DFT results

interstitial F at the coincidence interface of NiAl(110) with Si-terminated 3C-SiC(111), most stable site, one solute atom per 1.16 nm², matched at 10:14 surface cells, rotated by 10.9°, SiC strained by 1.4% and -0.6% by r²SCAN (remark: an idealized interface, with no sites tried inside the SiC) => shortest F-Si distance from the solute 1.69 Å, shortest F-Al distance from the solute 1.74 Å, Bader charge of the F solute -1.00 e, Voronoi volume of the F solute 11.9 Å³
interstitial F at the Σ9 (221)[1-10] symmetric tilt grain boundary in fluorite CoSi2, most stable site, one solute atom per 1.27 nm² by r²SCAN => shortest F-Si distance from the solute 1.73 Å, shortest F-Co distance from the solute 2.39 Å, Bader charge of the F solute -0.92 e, Voronoi volume of the F solute 12.4 Å³
interfacial F in the Ir(111)/Si3N4(0001) coincidence interface (beta polymorph of Si3N4), most stable site, one solute atom per 1.60 nm², matched at 25:3 surface cells, rotated by 30°, Si3N4 strained by 3.2% and 3.2% by r²SCAN (remark: an idealized interface, with no sites tried inside the Si3N4) => shortest F-Si distance from the solute 1.63 Å, Bader charge of the F solute -0.91 e, Voronoi volume of the F solute 15.0 Å³